Calculated properties

formula; space group; lab value; method; result
Hf5GaSn3; P63/mcm, hexagonal; -; PBEsol, quasi-harmonic to first order; "mean linear thermal expansion from 300 to 1000 K by PBEsol 9.3 10⁻⁶/K; mean linear thermal expansion at 300 K by PBEsol 9.0 10⁻⁶/K; mean Grüneisen parameter at 300 K by PBEsol 1.68; thermal pressure coefficient at 300 K by PBEsol 3.36 MPa/K"
LaPt4Ge12; Im-3; -; PBEsol, quasi-harmonic to first order; "mean linear thermal expansion from 300 to 1000 K by PBEsol 9.5 10⁻⁶/K; mean linear thermal expansion at 300 K by PBEsol 9.0 10⁻⁶/K; mean Grüneisen parameter at 300 K by PBEsol 1.50; thermal pressure coefficient at 300 K by PBEsol 3.18 MPa/K"
DyThN2; R-3m; -; PBEsol, quasi-harmonic to first order; "mean linear thermal expansion from 300 to 1000 K by PBEsol 7.9 10⁻⁶/K; mean linear thermal expansion at 300 K by PBEsol 7.1 10⁻⁶/K; mean Grüneisen parameter at 300 K by PBEsol 1.59; thermal pressure coefficient at 300 K by PBEsol 3.72 MPa/K"
BaSi6; Cmcm, orthorhombic; -; PBEsol, quasi-harmonic to first order; "mean linear thermal expansion from 300 to 1000 K by PBEsol 11.1 10⁻⁶/K; mean linear thermal expansion at 300 K by PBEsol 9.9 10⁻⁶/K; mean Grüneisen parameter at 300 K by PBEsol 1.22; thermal pressure coefficient at 300 K by PBEsol 2.28 MPa/K"
Nd2BiN; P4/nmm; -; PBEsol, quasi-harmonic to first order; "mean linear thermal expansion from 300 to 1000 K by PBEsol 9.7 10⁻⁶/K; mean linear thermal expansion at 300 K by PBEsol 9.3 10⁻⁶/K; mean Grüneisen parameter at 300 K by PBEsol 1.22"
Pr2MgGe2; P4/mbm; -; PBEsol, quasi-harmonic to first order; "mean linear thermal expansion from 300 to 1000 K by PBEsol 12.2 10⁻⁶/K; mean linear thermal expansion at 300 K by PBEsol 11.9 10⁻⁶/K; mean Grüneisen parameter at 300 K by PBEsol 1.49; thermal pressure coefficient at 300 K by PBEsol 2.46 MPa/K"
LaMg4Cu; P-62m, hexagonal; -; PBEsol, quasi-harmonic to first order; "mean linear thermal expansion from 300 to 1000 K by PBEsol 18.2 10⁻⁶/K; mean linear thermal expansion at 300 K by PBEsol 17.5 10⁻⁶/K; mean Grüneisen parameter at 300 K by PBEsol 1.34; thermal pressure coefficient at 300 K by PBEsol 2.35 MPa/K"
GdIr4B4; P42/n, tetragonal; -; PBEsol, quasi-harmonic to first order; "mean linear thermal expansion from 300 to 1000 K by PBEsol 6.4 10⁻⁶/K; mean linear thermal expansion at 300 K by PBEsol 5.5 10⁻⁶/K; mean Grüneisen parameter at 300 K by PBEsol 1.54; thermal pressure coefficient at 300 K by PBEsol 4.05 MPa/K"
PmDyHg2; Fm-3m; -; PBEsol, quasi-harmonic to first order; "mean linear thermal expansion from 300 to 1000 K by PBEsol 13.6 10⁻⁶/K; mean linear thermal expansion at 300 K by PBEsol 13.5 10⁻⁶/K; mean Grüneisen parameter at 300 K by PBEsol 1.68; thermal pressure coefficient at 300 K by PBEsol 2.81 MPa/K"
Ga3Al2SiSb4; P1, triclinic; -; PBEsol, quasi-harmonic to first order; "mean linear thermal expansion from 300 to 1000 K by PBEsol 5.8 10⁻⁶/K; mean linear thermal expansion at 300 K by PBEsol 5.1 10⁻⁶/K; mean Grüneisen parameter at 300 K by PBEsol 0.58; thermal pressure coefficient at 300 K by PBEsol 0.83 MPa/K"
La4Rh3; I-43d, cubic; -; PBEsol, quasi-harmonic to first order; "mean linear thermal expansion from 300 to 1000 K by PBEsol 12.3 10⁻⁶/K; mean linear thermal expansion at 300 K by PBEsol 12.1 10⁻⁶/K; mean Grüneisen parameter at 300 K by PBEsol 1.44; thermal pressure coefficient at 300 K by PBEsol 2.41 MPa/K"
Pd3Ga7; Im-3m, cubic; -; PBEsol, quasi-harmonic to first order; "mean linear thermal expansion from 300 to 1000 K by PBEsol 12.6 10⁻⁶/K; mean linear thermal expansion at 300 K by PBEsol 12.1 10⁻⁶/K; mean Grüneisen parameter at 300 K by PBEsol 1.63; thermal pressure coefficient at 300 K by PBEsol 3.92 MPa/K"
ThB12 (thorium dodecaboride); Fm-3m, cubic; -; PBEsol, quasi-harmonic to first order; "mean linear thermal expansion from 300 to 1000 K by PBEsol 6.5 10⁻⁶/K; mean linear thermal expansion at 300 K by PBEsol 4.1 10⁻⁶/K; mean Grüneisen parameter at 300 K by PBEsol 1.06; thermal pressure coefficient at 300 K by PBEsol 2.83 MPa/K"
filled skutterudite CaOs4Sb12; -; -; PBEsol, quasi-harmonic to first order; "mean linear thermal expansion from 300 to 1000 K by PBEsol 10.5 10⁻⁶/K; mean linear thermal expansion at 300 K by PBEsol 10.1 10⁻⁶/K; mean Grüneisen parameter at 300 K by PBEsol 1.90; thermal pressure coefficient at 300 K by PBEsol 3.24 MPa/K"
BaPt2Cd4; P42/mnm, tetragonal; -; PBEsol, quasi-harmonic to first order; "mean linear thermal expansion from 300 to 1000 K by PBEsol 14.4 10⁻⁶/K; mean linear thermal expansion at 300 K by PBEsol 14.0 10⁻⁶/K; mean Grüneisen parameter at 300 K by PBEsol 1.81; thermal pressure coefficient at 300 K by PBEsol 3.37 MPa/K"
rock-salt ytterbium monotelluride; -; -; PBEsol, quasi-harmonic to first order; "mean linear thermal expansion from 300 to 1000 K by PBEsol 15.5 10⁻⁶/K; mean linear thermal expansion at 300 K by PBEsol 15.5 10⁻⁶/K; mean Grüneisen parameter at 300 K by PBEsol 1.46; thermal pressure coefficient at 300 K by PBEsol 2.06 MPa/K"
Lu4PdGa12; Im-3m; -; PBEsol, quasi-harmonic to first order; "mean linear thermal expansion from 300 to 1000 K by PBEsol 16.2 10⁻⁶/K; mean linear thermal expansion at 300 K by PBEsol 15.6 10⁻⁶/K; mean Grüneisen parameter at 300 K by PBEsol 1.82; thermal pressure coefficient at 300 K by PBEsol 4.16 MPa/K"
CsCl-type SmTl; -; -; PBEsol, quasi-harmonic to first order; "mean linear thermal expansion from 300 to 1000 K by PBEsol 15.9 10⁻⁶/K; mean linear thermal expansion at 300 K by PBEsol 15.5 10⁻⁶/K; mean Grüneisen parameter at 300 K by PBEsol 1.86"
Na3W4O12; Im-3; -; PBEsol, quasi-harmonic to first order; "mean linear thermal expansion from 300 to 1000 K by PBEsol 10.8 10⁻⁶/K; mean linear thermal expansion at 300 K by PBEsol 9.5 10⁻⁶/K; mean Grüneisen parameter at 300 K by PBEsol 1.56; thermal pressure coefficient at 300 K by PBEsol 4.20 MPa/K"
Zr5CuSb3; P63/mcm, hexagonal; -; PBEsol, quasi-harmonic to first order; "mean linear thermal expansion from 300 to 1000 K by PBEsol 9.6 10⁻⁶/K; mean linear thermal expansion at 300 K by PBEsol 9.2 10⁻⁶/K; mean Grüneisen parameter at 300 K by PBEsol 1.76; thermal pressure coefficient at 300 K by PBEsol 3.50 MPa/K"
Be4B (tetraberyllium boride); P4/nmm, tetragonal; -; PBEsol, quasi-harmonic to first order; "mean linear thermal expansion from 300 to 1000 K by PBEsol 13.6 10⁻⁶/K; mean linear thermal expansion at 300 K by PBEsol 9.8 10⁻⁶/K; mean Grüneisen parameter at 300 K by PBEsol 1.21"
LaIr2Ge2; P4/nmm, tetragonal; -; PBEsol, quasi-harmonic to first order; "mean linear thermal expansion from 300 to 1000 K by PBEsol 8.4 10⁻⁶/K; mean linear thermal expansion at 300 K by PBEsol 8.1 10⁻⁶/K; mean Grüneisen parameter at 300 K by PBEsol 1.81"
rock-salt terbium bismuthide; -; linear thermal expansion coefficient 9.8 10⁻⁶/K (300 K); PBEsol, quasi-harmonic to first order; "mean linear thermal expansion from 300 to 1000 K by PBEsol 11.1 10⁻⁶/K; mean linear thermal expansion at 300 K by PBEsol 11.0 10⁻⁶/K; mean Grüneisen parameter at 300 K by PBEsol 1.47; thermal pressure coefficient at 300 K by PBEsol 1.96 MPa/K"
rock-salt LaAs; Fm-3m; -; PBEsol, quasi-harmonic to first order; "mean linear thermal expansion from 300 to 1000 K by PBEsol 9.7 10⁻⁶/K; mean linear thermal expansion at 300 K by PBEsol 9.5 10⁻⁶/K; mean Grüneisen parameter at 300 K by PBEsol 1.42; thermal pressure coefficient at 300 K by PBEsol 2.01 MPa/K"
PrRuC2; Amm2, orthorhombic; -; PBEsol, quasi-harmonic to first order; "mean linear thermal expansion from 300 to 1000 K by PBEsol 7.1 10⁻⁶/K; mean linear thermal expansion at 300 K by PBEsol 6.4 10⁻⁶/K; mean Grüneisen parameter at 300 K by PBEsol 1.25; thermal pressure coefficient at 300 K by PBEsol 2.81 MPa/K"
Zr5Sb3P; P63/mcm; -; PBEsol, quasi-harmonic to first order; "mean linear thermal expansion from 300 to 1000 K by PBEsol 10.7 10⁻⁶/K; mean linear thermal expansion at 300 K by PBEsol 10.2 10⁻⁶/K; mean Grüneisen parameter at 300 K by PBEsol 1.83; thermal pressure coefficient at 300 K by PBEsol 3.56 MPa/K"
Mg2Ir5BeB2; P4/mbm, tetragonal; -; PBEsol, quasi-harmonic to first order; "mean linear thermal expansion from 300 to 1000 K by PBEsol 8.8 10⁻⁶/K; mean linear thermal expansion at 300 K by PBEsol 7.8 10⁻⁶/K; mean Grüneisen parameter at 300 K by PBEsol 1.89; thermal pressure coefficient at 300 K by PBEsol 5.55 MPa/K"
skutterudite LaOs4P12; -; -; PBEsol, quasi-harmonic to first order; "mean linear thermal expansion from 300 to 1000 K by PBEsol 7.0 10⁻⁶/K; mean linear thermal expansion at 300 K by PBEsol 6.0 10⁻⁶/K; mean Grüneisen parameter at 300 K by PBEsol 1.46; thermal pressure coefficient at 300 K by PBEsol 3.35 MPa/K"
La7Lu; P-6m2; -; PBEsol, quasi-harmonic to first order; "mean linear thermal expansion from 300 to 1000 K by PBEsol 8.2 10⁻⁶/K; mean linear thermal expansion at 300 K by PBEsol 7.3 10⁻⁶/K; mean Grüneisen parameter at 300 K by PBEsol 0.49; thermal pressure coefficient at 300 K by PBEsol 0.63 MPa/K"
Y4PdGa12; Im-3m, cubic; -; PBEsol, quasi-harmonic to first order; "mean linear thermal expansion from 300 to 1000 K by PBEsol 15.7 10⁻⁶/K; mean linear thermal expansion at 300 K by PBEsol 15.2 10⁻⁶/K; mean Grüneisen parameter at 300 K by PBEsol 1.77; thermal pressure coefficient at 300 K by PBEsol 3.89 MPa/K"
Ni2SnP; Pnma, orthorhombic; -; PBEsol, quasi-harmonic to first order; "mean linear thermal expansion from 300 to 1000 K by PBEsol 10.9 10⁻⁶/K; mean linear thermal expansion at 300 K by PBEsol 10.2 10⁻⁶/K; mean Grüneisen parameter at 300 K by PBEsol 1.60; thermal pressure coefficient at 300 K by PBEsol 4.26 MPa/K"